rev-vdW-DF2 predicts that atomic Si adsorbed on Ni-terminated δ-Ni2Si(100) (axes b < a < c) precovered with 3.8 SiCl per nm² (1.05 nm² cell) has a net Bader charge on the adsorbate of 0.22 e, a work function change on adsorption of -0.03 eV and a highest harmonic wavenumber of the adsorbate of 304 cm-1.
r²SCAN on HSE06 geometries predicts that the (Al_Ti + F_O) complex in anatase TiO2 [I4_1/amd] (charge +1, spin 1/2, about C1 symmetry, nucleus: Ti with 6 O at 1.84 to 2.07 Å, 2.07 Å from the atom with the most spin) (remark: a lower, rearranged state exists) has a quadrupole coupling eQVzz/h of ⁴⁷Ti of 17.9 MHz and a net spin on the atom (in its Voronoi cell) of -0.025 electrons.